Simulation summary

We ran DFT-r2SCAN on double perovskite La$_2$MgIrO$_6$ and found that its calculated density is 7.88 g/cm^3, its signed distance to the hull of all other phases (positive above) is -17 meV per atom and its cohesive energy is 6.15 eV per atom.

We ran r2SCAN+rVV10 on interstitial Co in MgZn4Te5 in P3m1 (remark: with one Zn atom pushed out of its site, with the framework broken) and found that its binding energy (BE) of one additional Co atom is -2.47 eV.

When the (112) facet of tetragonal silver tantalum nitride (AgTaN$_2$) in I$\bar{4}$2d, tetragonal is calculated with DFT-r2SCAN (remark: may be polar), the γ$_{surf}$ is 2.0 J m-2.

We ran r2SCAN+rVV10 on orthorhombic Sr$_3$Hg$_2$Tl intermetallic in Cmmm, orthorhombic and found that its shear modulus G is 20 GPa and its E-modulus is 50 GPa.

When orthorhombic scandium bismuth sulfide (Sc$_4$BiS$_2$) in Pnma, orthorhombic is calculated with DFT-r2SCAN (remark: the magnetic order is undecided), the net magnetization is 0.1 Bohr magnetons per atom.

When tetragonal nickel phosphide (Ni$_{12}$P$_5$) in I4/m, tetragonal is calculated with DFT-r2SCAN, the ΔH$_f$ is -0.5 eV per atom.

We ran r2SCAN+rVV10 on cubic uranium boride (UB$_{12}$) in Fm$\bar{3}$m, cubic and found that its largest local moment is 0.89 Bohr magnetons, its μ_0M_s is 0.00 T, its absolute value of the spin polarization at E$_F$ is 0.00 % and its ferromagnetic stabilization energy relative to the lowest competing magnetic order is -15 meV per magnetic atom.

We ran DFT-r2SCAN on the (110) facet of tetragonal zirconium phosphide (Zr$_3$P) in P4$_2$/n, tetragonal and found that its γ$_{surf}$ is 1.8 J m-2.

As measured, CuSO4 (Pnma) has an ordered moment of 0.8 μB (CuSO4 type, for Cu, neutron diffraction). When chalcocyanite (CuSO$_4$) is calculated with DFT-r2SCAN, the largest local moment is 0.71 Bohr magnetons, the μ_0M_s is 0.00 T and the ferromagnetic stabilization energy relative to the lowest competing magnetic order is -15 meV per magnetic atom.

We ran r2SCAN+rVV10 on the (110) facet of tetragonal silver cadmium aluminum telluride (AgCd$_2$AlTe$_4$) in I$\bar{4}$2m, tetragonal and found that its EA (semi-local DFT) is 4.07 eV and its semi-local DFT ionization potential (IP) is 5.47 eV.

We ran DFT-r2SCAN on the (20$\bar{1}$) facet of monoclinic strontium scandium oxide (Sr$_2$Sc$_2$O$_5$) in C2/m, monoclinic (remark: perhaps lowered by a distortion) and found that its γ$_{surf}$ is 0.9 J m-2.

When orthorhombic CoAsS in Pmn2$_1$, orthorhombic is calculated with r2SCAN+rVV10, the shear modulus G is 113 GPa and the E-modulus is 269 GPa.